{"compound": "WS2", "system": "sheet, +1.5% biaxial strain in its plane", "method": "HSE06 hybrid DFT", "calculated energy band gap [eV]": 2.28}
{"compound": "ThAu", "space_group": "Cmcm", "system": "+1% biaxial strain in the (001) plane", "method": "DFT (PBEsol)", "average DOS within approximately ±0.2 eV of the Fermi level [states/eV per atom]": 1.058, "Fermi-surface average of v_F [10⁵ m/s]": 3.392, "E_strained − E_unstrained [meV per atom]": 1.666, "average in-plane stress (σ_xx + σ_yy)/2 (tensile > 0) [GPa]": 1.086}
{"compound": "MnVCS", "space_group": "P3m1, no. 156", "system": "(0001) plane strained biaxially by +1.2%", "method": "DFT (PBEsol)", "volume per atom [Å^3/atom]": 10.7}
{"compound": "Ga5AlAs6", "space_group": "P3m1, no. 156", "method": "PW91", "electron band mass [m₀]": 0.04}
{"compound": "TiMo3", "space_group": "Pm-3n, no. 223", "method": "DFT (PBE)", "average DOS within approximately ±0.2 eV of the Fermi level [states/eV per atom]": 0.915}
{"compound": "CsI", "space_group": "Fm-3m", "system": "+3% biaxial strain in the (001) plane, other dimensions held", "method": "r2SCAN meta-GGA", "wavenumber of the lowest-lying optical phonon at the Brillouin zone centre (negative if imaginary) [cm⁻¹]": 48.21}
{"compound": "Cr4ZrMo3N8", "space_group": "Cm, no. 8", "system": "-3.6% [010] uniaxial strain", "method": "PET-OMat-S (machine-learned potential)", "E_strained − E_unstrained [meV per atom]": 14.31, "uniaxial stress (tension positive) [GPa]": -13.97}
{"compound": "wurtzite beryllium selenide", "space_group": "P6_3mc, no. 186", "method": "MACE-MPA-0 (machine-learned potential)", "formation energy per atom [eV per atom]": -0.80}
{"compound": "Nb2Se5", "space_group": "Pmmn, no. 59", "method": "DFT (PBEsol)", "crystallographic density D_x [g/cm3]": 4.728, "average nearest-neighbor distance ⟨d_NN⟩ [angstrom]": 2.392, "length of lattice vector a [angstrom]": 4.839, "unit cell dimension b [angstrom]": 15.86, "c lattice constant [angstrom]": 5.313, "average first-shell bond length around the Se site [angstrom]": 2.517}
{"compound": "Zn7HgSe6Te2", "space_group": "Amm2, no. 38", "method": "r2SCAN+D3(BJ)", "remark": "doubtful: it includes the strain energy of another functional's geometry", "formation energy per atom [eV per atom]": -0.67}
{"compound": "ScAlO3 (scandium aluminate)", "space_group": "R32, no. 155", "system": "R3 chemical order, 43% hetero-pairs", "method": "SevenNet-0 (machine-learned potential)", "energy relative to the R3c ordering [meV per atom]": 37.52}
{"compound": "Cs2LiLaI6", "space_group": "Fm-3m, no. 225", "method": "MACE-MPA-0+D3(BJ) (machine-learned potential)", "formation energy per atom [eV per atom]": -1.81}
{"compound": "zinc-blende SiGe", "space_group": "F-43m", "method": "r2SCAN meta-GGA", "formation energy per atom [eV per atom]": 0.02}
{"compound": "In2GaAl2P5", "space_group": "Cm", "system": "-1% biaxial strain in the (010) plane", "method": "DFT (PBE)", "E_strained − E_unstrained [meV per atom]": 2.201, "average in-plane stress (σ_xx + σ_yy)/2 (tensile > 0) [GPa]": -1.509}
{"compound": "CoNi3Si8", "space_group": "R-3m", "method": "SCAN", "formation energy per atom [eV per atom]": -0.40}
{"compound": "RuCoAl2", "space_group": "I4mm", "method": "DFT (PBE)", "remark": "doubtful: it includes the strain energy of another functional's geometry", "relative energy vs. the P4/mmm ordering with 33% heteroatomic pairs [meV per atom]": -8.286}
{"compound": "GaAl2As3", "space_group": "Imm2, no. 44", "system": "-2.4% [100] uniaxial strain", "method": "DFT-LDA", "volume per atom [Å^3/atom]": 22.1}
{"compound": "MgNiF4", "space_group": "Cmmm, no. 65", "method": "PET-OMat-S (machine-learned potential)", "remark": "without LO-TO splitting", "highest phonon wavenumber at q = 0 (without LO–TO splitting) [cm⁻¹]": 501}
{"compound": "BP (boron phosphide)", "space_group": "P6_3/mmc, no. 194", "method": "DFT (PBEsol)", "average DOS within approximately ±0.2 eV of the Fermi level [states/eV per atom]": 0.263, "Fermi-surface average of v_F [10⁵ m/s]": 10.47, "energy difference ΔE with respect to the zincblende phase [meV per atom]": 1114}
{"compound": "CsAu2Br3", "space_group": "Cmcm, no. 63", "method": "PET-OMAD-S (machine-learned potential)", "volume per atom [Å^3/atom]": 32.0}
{"compound": "half-Heusler DyNiSb", "method": "DFT-LDA", "formation energy per atom [eV per atom]": -0.90}
{"compound": "CdBe3SeTe3", "space_group": "Pmm2", "method": "DFT (PBEsol)", "remark": "doubtful", "electron band mass [m₀]": 0.37}
{"compound": "Ge3Si3N8", "space_group": "P-6, no. 174", "system": "(0001) plane strained biaxially by -3%", "method": "HSE06@PBE", "calculated energy band gap [eV]": 4.85}
{"compound": "BAs (boron arsenide)", "space_group": "P6_3/mmc, no. 194", "method": "DFT (PBE)", "average DOS within approximately ±0.2 eV of the Fermi level [states/eV per atom]": 0.315, "Fermi-surface average of v_F [10⁵ m/s]": 11.12, "energy difference ΔE with respect to the zincblende phase [meV per atom]": 999.0}
{"compound": "SnSiO4", "space_group": "C2, no. 5", "system": "+1% [001] uniaxial strain", "method": "DFT (PBEsol)", "length of lattice vector a [angstrom]": 5.258, "unit cell dimension b [angstrom]": 9.273, "c lattice constant [angstrom]": 8.996, "crystallographic density D_x [g/cm3]": 3.192, "average nearest-neighbor distance ⟨d_NN⟩ [angstrom]": 1.700, "shortest Sn–neighbor distance in the first coordination shell [angstrom]": 1.918}
{"compound": "BaPbZr2O6", "space_group": "Pmm2", "method": "vdW-DF", "calculated lowest direct bandgap [eV]": 3.414}
{"compound": "TlRbH2", "space_group": "P4/mmm", "system": "on the lattice of CsRbH2", "method": "HSE06 hybrid DFT", "calculated lowest direct bandgap [eV]": 1.623}
{"compound": "SrCaZrTiO6", "space_group": "P-42c, no. 112", "method": "DFT-LDA", "crystallographic density D_x [g/cm3]": 5.017, "average nearest-neighbor distance ⟨d_NN⟩ [angstrom]": 2.064, "length of lattice vector a [angstrom]": 5.464, "c lattice constant [angstrom]": 8.046}
{"compound": "Mo2N (dimolybdenum nitride)", "space_group": "I4_1/amd, no. 141", "system": "-1% [001] uniaxial strain", "method": "CHGNet 0.3.0 (machine-learned potential)", "E_strained − E_unstrained [meV per atom]": 0.081, "uniaxial stress (tension positive) [GPa]": -0.333}
{"compound": "alpha-AuO2F6", "system": "-2% [100] uniaxial strain", "method": "r2SCAN+D3(BJ)", "remark": "doubtful: the average over energy may be far from the value at the Fermi level itself, and can even change the other way", "average DOS within approximately ±0.2 eV of the Fermi level [states/eV per atom]": 0.680}
{"compound": "AlBN2", "space_group": "P-3m1, no. 164", "system": "under 0.5 GPa pressure", "method": "DFT-LDA", "calculated lowest direct bandgap [eV]": 1.992}
{"compound": "In6As", "space_group": "R-3m, no. 166", "method": "DFT (PBE)", "calculated energy band gap [eV]": 0.00}